Calculated properties

Q: What does PET-MAD-S 1.6+D3(BJ) (machine-learned potential) give for trigonal Sc2Te3 in P-3m1, no. 164?
A: The E_f is -1.40 eV atom⁻¹.